1. chromium nickel platinum nitride (Cr5NiPt2N2) (I4/mmm): PET-OMat-S (machine-learned potential) compression modulus 148 GPa
2. H4S2Sc4SeTe (C2/m): PET-OMAD-S (machine-learned potential) compression modulus 101 GPa
3. Cu2GeO3 (Cc): DFT (PBEsol) compression modulus 75 GPa
4. CdHg3Bi4As4 (P3m1): DFT (PBEsol) compression modulus 41 GPa
5. strontium zinc phosphide (SrZn2P2) (I4/mmm): DFT (PBEsol) compression modulus 64 GPa
6. Ni3Pd intermetallic (I4/mmm): EAM (force field) compression modulus 157 GPa
7. In3GaSb4 (P-43m): PET-MAD-S 1.6 (machine-learned potential) compression modulus 44 GPa
8. ZrRhAl5 intermetallic (P4/mmm): HISS compression modulus 128 GPa
9. Sr2GaAl intermetallic (R3m): HSE06+D3(BJ) compression modulus 29 GPa
10. magnesium hafnium oxide (Mg2HfO4) (C2/m): DFT (PBEsol) compression modulus 141 GPa
11. AsPZn (Cm): DFT (PBEsol) compression modulus 76 GPa
12. Hg4S2SeTe (R3m): Stillinger-Weber (force field) compression modulus 55 GPa
13. In2GaBSb2As2 (Pmm2): PET-OMAD-S (machine-learned potential) compression modulus 57 GPa
14. AlGaLi2S2Se2 (C2): MACE-MPA-0 (machine-learned potential) compression modulus 42 GPa
15. beryllium copper chloride (BeCu2Cl4) (I-42m): GFN1-xTB (tight binding) compression modulus 34 GPa
16. zirconium tin selenide (ZrSn2Se6) (C2/m): rVV10 compression modulus 34 GPa
17. HLuOSe (P2_1/m): DFT (PBEsol) compression modulus 71 GPa
18. Te (P3_121), at 0.5 GPa: DFT (PBEsol) compression modulus 40 GPa [experiment: Te (P3121) at ambient pressure: bulk modulus 23 GPa (measurement temperature between 1 and 300 K)]
19. AlAs2B5Sb4 (P3m1): MACE-MPA-0 (machine-learned potential) (remark: doubtful: the cell is unstable against strain in DFT) compression modulus 104 GPa
20. CaHfGa intermetallic (P4/nmm): PET-MAD-S 1.6 (machine-learned potential) compression modulus 54 GPa
21. BaIrGeO6 (P312): DFT (PBEsol) (remark: not the ground state; doubtful) compression modulus 100 GPa
22. Cu2MnGeS4 (I-4): PET-OMat-S (machine-learned potential) compression modulus 72 GPa
23. TaRuCoZn intermetallic (F-43m): SevenNet-l3i5 (machine-learned potential) compression modulus 240 GPa
24. BCGa2Ti6 (C2/m): DFT (PBEsol) compression modulus 147 GPa